Calculated properties

## Al2In2As2SbP (Pm)
LDA results
hole mass (harmonic mean over directions): 0.320 m_e
energy of mixing from InAlAsSb and InAlAsP in the Pmn21 structure: 16.54 meV/atom
shear modulus (Hill average): 33.79 GPa
Young's modulus (Hill average): 86.33 GPa
highest zone-centre vibration of the computed cell: 395.8 cm⁻¹
Poisson's ratio (Hill average): 0.277

## HfTiS4 (P2/m)
r2SCAN+D3(BJ) results
hole mass (harmonic mean over directions): 0.640 m_e

## lead monoxide (PbO) (Pmn21), nanosheet, 1-layer slab
LDA results
remark: doubtful
hole mass (harmonic mean over directions): 0.571 m_e

## ZnCdCl4 (C2/m)
PBE+D3(BJ) results
remark: doubtful
hole mass (harmonic mean over directions): 1.390 m_e

## KNaCl2 (Cmcm)
r²SCAN results
hole mass (harmonic mean over directions): 4.569 m_e

## ZnMg3S3O (Amm2)
mBJ results
hole mass (harmonic mean over directions): 0.660 m_e

## 2H-WSSe (P63mc), sheet, 3 layers
PBE+D3(BJ) results
hole mass (harmonic mean over directions): 1.017 m_e

## gold monobromide (AuBr) (P42/ncm), nanosheet, 4-layer-thick film
revTPSS results
remark: doubtful
hole mass (harmonic mean over directions): 0.408 m_e

## GaInSSe (R3m)
PBE+D3 results
hole mass (harmonic mean over directions): 0.246 m_e

## HfGeSi2O8 (Pmmm)
LAK results
hole mass (harmonic mean over directions): 1.786 m_e

## Sn2Ge2SeTe3 (Cm)
GGA-PBE results
remark: doubtful: the gap is so narrow that the bands may be inverted
hole mass (harmonic mean over directions): 0.313 m_e

## Sb2NbVO10 (Pm)
GGA-PBEsol results
remark: doubtful
hole mass (harmonic mean over directions): 7.532 m_e

## ZnCdIn4Se8 (C2)
GGA-PBEsol results
remark: doubtful
hole mass (harmonic mean over directions): 0.249 m_e

## HgMnRbCsF6 (F-43m)
PBEsol+U results
remark: doubtful
hole mass (harmonic mean over directions): 1.123 m_e

## Ti3ZrSO7 (Cm)
GGA-PBEsol results
hole mass (harmonic mean over directions): 2.268 m_e

## Sn2Ge2SeS7, nanosheet
GGA-PBEsol results
remark: doubtful
hole mass (harmonic mean over directions): 0.399 m_e

## bismuth(III) telluride (Bi2Te3) (R-3m), nanosheet, 3-layer-thick film
vdW-DF-cx results
hole mass (harmonic mean over directions): 0.392 m_e

## Mo4S5Te2Se (Pm)
PBE+D3(BJ) results
hole mass (harmonic mean over directions): 0.916 m_e
energy of mixing from Mo4S5Se3 and Mo4S5Te3 in the Pm structure: -7.503 meV/atom

## As2SSeBr2 (P21/m)
r2SCAN+D3(BJ)-ATM results
remark: doubtful
hole mass (harmonic mean over directions): 2.978 m_e

## Sn2AsBr (Pmn21)
rev-vdW-DF2 results
hole mass (harmonic mean over directions): 0.324 m_e

## α-tin(II) selenide
GLLB-SC results
hole mass (harmonic mean over directions): 0.269 m_e
experiment: hole mass 0.15 m_e (orthorhombic, distorted NaCl)

## SnHfZnMgO6 (R3)
TASK results
hole mass (harmonic mean over directions): 2.405 m_e

## InScN2 (Pmmn)
LDA results
hole mass (harmonic mean over directions): 0.556 m_e
shear modulus (Hill average): 120.8 GPa
Young's modulus (Hill average): 303.6 GPa
Poisson's ratio (Hill average): 0.257
longitudinal speed of sound in a polycrystal: 7.414 km/s
transverse speed of sound in a polycrystal: 4.239 km/s

## Zn2MgSiO5 (P4/nmm)
GGA-PBE results
remark: doubtful
hole mass (harmonic mean over directions): 1.742 m_e

## lead dibromide (PbBr2) (Pnma)
LDA results
hole mass (harmonic mean over directions): 1.065 m_e

## SiV2MoO10 (P-4)
PBE+D3(BJ) results
hole mass (harmonic mean over directions): 3.094 m_e
shear modulus (Hill average): 33.64 GPa
Young's modulus (Hill average): 76.87 GPa
elastic constant C11: 136.5 GPa
elastic constant C12: -1.60 GPa

## K3Ag6NbP2S12 (I222)
GGA-PBE results
hole mass (harmonic mean over directions): 0.599 m_e
energy of mixing from KAg2PS4 and KAg2NbS4 in the I-42m structure: 1.751 meV/atom

## Sb2S3 (C2/m)
r2SCAN+D3(BJ) results
remark: doubtful
hole mass (harmonic mean over directions): 2.550 m_e

## Sn2ZrSrBa2O9 (P3m1)
GGA-PBE results
remark: doubtful
hole mass (harmonic mean over directions): 1.141 m_e

## Al12P10SbAs (Amm2)
GGA-PBE results
hole mass (harmonic mean over directions): 0.396 m_e
shear modulus (Hill average): 44.52 GPa
Young's modulus (Hill average): 112.1 GPa
highest zone-centre vibration of the computed cell: 447.0 cm⁻¹
energy of mixing from Al6P5As and Al6P5Sb in the Pmm2 structure: 1.588 meV/atom

## Cd2Zn2Se2STe (Pmm2)
WC results
remark: doubtful
hole mass (harmonic mean over directions): 0.463 m_e

## RbCs3H4 (Pm-3m)
GGA-PBEsol results
hole mass (harmonic mean over directions): 0.583 m_e
shear modulus (Hill average): 7.76 GPa
Young's modulus (Hill average): 18.76 GPa
highest zone-centre vibration of the computed cell: 523.1 cm⁻¹
energy of mixing from CsH and RbH in the Fm-3m structure: 7.87 meV/atom